DFT results

Crystal & Space group & Functional & Result \\
\hline
PbGeBr2Cl2 & No. 4 & r2SCAN+rVV10 & frequency of the lowest-lying optical mode 27 cm^-1; maximum zone-center phonon frequency with LO-TO splitting 321 cm^-1; combined spectral width of the hyperbolic regions 165 cm^-1; ω_min of the polar optical modes 27 cm^-1 \\
RaZrS3 & Pm-3m & r2SCAN+rVV10 & frequency of the lowest-lying optical mode 62 cm^-1; maximum zone-center phonon frequency with LO-TO splitting 420 cm^-1 \\
TeO2 & Pmc21 & r2SCAN+rVV10 & frequency of the lowest-lying optical mode -45 cm^-1; maximum zone-center phonon frequency with LO-TO splitting 794 cm^-1 \\
Ra2SrCl6 & No. 164 & r2SCAN+rVV10 & frequency of the lowest-lying optical mode 37 cm^-1; highest phonon frequency 221 cm^-1 \\